Computed values

PBE predicts that trigonal GaY2N3 (P-3m1) has a formation energy per atom of -1.07 eV/atom.
LDA predicts that tetragonal WGeSi (I4mm) has a density of states within about 0.4 eV of the Fermi energy of 0.192 states/eV per atom.
PBE+D3 gives an ultrathin sheet of Sb2SSeTe (two layers, parallel, Te over Se) a theoretical smallest direct gap of 0.431 eV.
PBE predicts that orthorhombic Ni2Pt2Co2FeMn (Pmmm) (1 + 1 superlattice) has a magnetic moment per atom of 1.45 μB/atom.
PBE+D3(BJ) gives monoclinic Al2Ga2AsP2Sb (Pm) an electron band mass of 0.16 m₀.
PBE gives monoclinic Zn2SrBaN2F2 (P21/m) (2 + 2 superlattice) a volume of 15.7 Å^3/atom.
PBEsol predicts that orthorhombic PtNi2Si (Pmm2) (remark: doubtful: it includes the strain energy of another functional's geometry) has a formation energy per atom of -0.37 eV/atom.
r²SCAN predicts that rock-salt hafnium nitride has a density of states within about 0.4 eV of the Fermi energy of 0.294 states/eV per atom.
PET-OMAD-S+D3(BJ) (machine-learned potential) predicts that an ultrathin sheet of InSe (indium monoselenide) has a formation energy per atom of -0.32 eV/atom.
MACE-MPA-0 (machine-learned potential) predicts that wurtzite gallium antimonide (P63mc) has a volume of 29.7 Å^3/atom.
LDA gives PdNiTe2Se2 (P2) (2 + 2 superlattice) (remark: doubtful: it includes the strain energy of another functional's geometry) a formation energy per atom of -0.31 eV/atom.
LDA (VWN) predicts that monoclinic SnZrSe2S2 (Cm) (1 + 1 superlattice) has a density of states within about 0.4 eV of the Fermi energy of 0.203 states/eV per atom.
HSE06 predicts that a sheet of GeC (two layers, parallel, C over a hollow) (remark: doubtful) has a CBM depth below vacuum of 2.94 eV.
PBE+D3(BJ) predicts that an ultrathin sheet of VS2 (vanadium disulfide) (two layers, parallel, S over V) has a magnetic moment per atom of 0.29 μB/atom.
AM05 predicts that trigonal Li2F (P-3m1) has a formation energy per atom of -1.88 eV/atom.
PBE gives tetragonal IrAg (P4/mmm) (1 + 1 superlattice) (remark: doubtful) a density of states within about 0.4 eV of the Fermi energy of 1.369 states/eV per atom.
PBE+D3(BJ) gives an ultrathin sheet of MoS2 (molybdenum disulfide) (two layers, turned 180°, S over S) an ionization energy of 5.69 eV.
PBEsol predicts that trigonal Bi2SnInCu2Pd2 (P3m1) (2 + 2 superlattice) has a formation energy per atom of -0.19 eV/atom.
r2SCAN+rVV10 predicts that an ultrathin sheet of ScSbSeTe2 (two layers, turned 180°, Se over a deeper Te) (remark: doubtful) has a CBM depth below vacuum of 5.58 eV.
PW91 gives hexagonal Sc2YLaO6 (P-6m2) (2 + 2 superlattice) (remark: doubtful: the result may have an error that comes from the set-up or the analysis) an electron band mass of 1.01 m₀.
LDA predicts that an ultrathin sheet of CdI2 (cadmium iodide) (two layers, turned 180°, I over a deeper I) has an interlayer binding energy of the bilayer of 0.155 J m-2.
PET-MAD-S 1.6 (machine-learned potential) gives monoclinic Zn4S2SeTe (Pm) a volume of 22.5 Å^3/atom.
PBE+D3(BJ) gives trigonal ZrHfS4 (P-3m1) (3 + 3 superlattice) a mass per unit volume of 5.085 g cm⁻³, a mean nearest-neighbor separation of 2.546 Å, a unit-cell parameter a of 3.617 Å, a unit-cell parameter c of 34.40 Å, a mean Zr–neighbor distance (6 nearest neighbors) of 2.553 Å and a mean Hf–neighbor distance (6 nearest neighbors) of 2.540 Å.
Experimentally, ZnCO3 (R-3c) has a formation enthalpy of -810.7 kJ/mol (298 K). PBEsol predicts that smithsonite (ZnCO3) (R-3c) has a formation energy per atom of -1.50 eV/atom.